Computed values

crystal & symmetry & system & functional & remark & Hf-177 isotropic HFCC [MHz] & axial part (A∥ − A$_{iso}$)/2 of the ¹⁷⁷Hf hyperfine tensor [MHz] \\
\hline
o-HfO$_2$ & Pca2$_1$ & Sr$_{\mathrm{Hf}}$–H$_{\mathrm{i}}$, charge 0, spin 1/2, about C1 symmetry, nucleus: Hf with 7 O at 2.01 to 2.26 Å, 2.08 Å from the atom with the most spin & PBEsol on HSE06 geometries & this charge is never the stable one; the electron may be partly the host's own; the isotropic part lacks core polarization & -18.9 & -0.68 \\